Computed values

LaVN2 (P4/mmm) / PET-OMat-S (machine-learned potential) / elastic tensor component C44 90.65 GPa / max. Γ phonon freq. (computed cell) 518.9 cm^-1 / Poisson's ratio νH in the Hill approximation 0.242 / longitudinal sound speed in the polycrystalline material 6.930 km s⁻¹ / aggregate shear-wave velocity VS 4.040 km s⁻¹ / θD from the mean sound velocity 557.3 K
MoWCoNi (P4/nmm), 1/1 SL / SCAN+rVV10 / DOS within ~0.4 eV of EF 0.617 states/eV per atom / spin polarization around the Fermi energy 27.62 % / largest single-site spin moment (m_max) 1.304 μB